DFT results

Compound, Symmetry, Case, Functional, Remark, Result
Lu4MgHgS8, "F-43m, no. 216", -, DFT-PBEsol, -, harmonic mean of the directional hole effective masses 0.426 m₀; energy relative to the composition-weighted average of Lu2HgS4 and Lu2MgS4 in their Fd-3m forms 0.570 meV per atom
Sc6Ga2AlInN10, "Amm2, no. 38", -, DFT-r2SCAN, -, harmonic mean of the directional hole effective masses 0.506 m₀; energy relative to the composition-weighted average of Sc3GaAlN5 and Sc3GaInN5 in their I4mm forms 9.612 meV per atom
NaSbO2, C2/c, -, DFT-PBE, -, harmonic mean of the directional hole effective masses 1.077 m₀; G_Hill 17.58 GPa; Young's modulus E in the Hill approximation 44.04 GPa; maximum zone-centre phonon frequency ω_max of the modelled cell 571.1 cm^-1; Poisson's ratio (Voigt–Reuss–Hill average) 0.253; polycrystalline longitudinal sound velocity 3.422 km/s
ordered Sc0.5In0.5N, "R-3m, no. 166", -, DFT-r2SCAN, -, harmonic mean of the directional hole effective masses 0.426 m₀
WSeTe, "P63mc, no. 186", "ultrathin sheet, 2-layer slab", DFT-PBE, -, harmonic mean of the directional hole effective masses 0.551 m₀
CsRbScTlCl6, "F-43m, no. 216", -, DFT-PBE, -, harmonic mean of the directional hole effective masses 0.654 m₀
ordered Ba0.25Sr0.75S, "Pm-3m, no. 221", -, DFT (LDA), -, harmonic mean of the directional hole effective masses 0.535 m₀
Sc3Al2GaN6, "C2/m, no. 12", -, DFT-PBE, -, harmonic mean of the directional hole effective masses 0.535 m₀; G_Hill 128.1 GPa; Young's modulus E in the Hill approximation 320.1 GPa; maximum zone-centre phonon frequency ω_max of the modelled cell 653.3 cm^-1; energy relative to the composition-weighted average of ScGaN2 and ScAlN2 in their R-3m forms 4.632 meV per atom; Poisson's ratio (Voigt–Reuss–Hill average) 0.250
Cd3Se2S, "Cmc21, no. 36", -, DFT-r2SCAN, -, harmonic mean of the directional hole effective masses 0.330 m₀
BaSr3Mg2P3Cl3, "Cm, no. 8", -, DFT-r2SCAN, -, harmonic mean of the directional hole effective masses 1.157 m₀
MgGeBr6, R3, -, DFT (LDA), doubtful, harmonic mean of the directional hole effective masses 1.401 m₀
β-gallium monosulfide, -, "ultrathin sheet, 1 ML", r2SCAN+D3(BJ), doubtful, harmonic mean of the directional hole effective masses 3.660 m₀
CdI2-type magnesium diiodide, -, -, r2SCAN+D3(BJ), -, harmonic mean of the directional hole effective masses 0.750 m₀
SnGe2O6, C2, -, DFT-PBEsol, doubtful, harmonic mean of the directional hole effective masses 5.259 m₀
Na2Li2Ta3NbO12, R3, -, DFT-PBEsol, -, harmonic mean of the directional hole effective masses 2.563 m₀; energy relative to the composition-weighted average of NaLiTa2O6 and NaLiNb2O6 in their R3 forms 1.089 meV per atom
ordered In0.75Ga0.25Se, "Pm, no. 6", -, PBE+D3(BJ), -, harmonic mean of the directional hole effective masses 0.109 m₀